Simulation summary

We ran DFT (r2SCAN) on interfacial Pt in the Cu(111)/SiO$_{2}$(0001) coincidence interface (crystalline SiO$_{2}$, α-quartz structure, O-terminated) (most stable solute position, Γ = 1/0.66 atoms/nm², 4:1 interface supercell, twisted by 0°, SiO$_{2}$ lattice strained 2.8% and 2.8%) (remark: an idealized interface, with no sites tried inside the SiO2) and found that its d$_{min}$(Pt-Cu) at the Pt solute is 2.52 Å, its net atomic charge of the Pt solute (Bader) is -0.71 e and its V$_{Vor}$(Pt solute) is 12.1 Å3.